Computed values

## decomposition of adsorbed CCHCHC to adsorbed CHCHC and adsorbed atomic carbon on the Ru(0001) surface
harmonic transition-state theory on optB88-vdW//rev-vdW-DF2 results
remark: the same calculation in rev-vdW-DF2 missed its lab check on barriers
log10 k_fwd (s⁻¹) at 200 °C: -0.7
log10 k_fwd (s⁻¹) at 300 °C: 1.7
log10 k_fwd (s⁻¹) at 400 °C: 3.4
log10 kb (s⁻¹ per site, unit coverages) at 300 °C: 3.8